Formula, Space group, System, Method, Mean nearest-neighbor separation [Å], Slab thickness between the outermost nuclei [Å], Smallest interatomic separation [Å]
IrPdSi2, P21/m, "(110) slab, film thickness 8.8 Å", r2SCAN meta-GGA, 2.356, 7.992, 2.256
hexagonal Gd2O2S, P-3m1, "(10-11) surface, 8.9 Å film", DFT (PBEsol), 2.292, 7.663, 2.099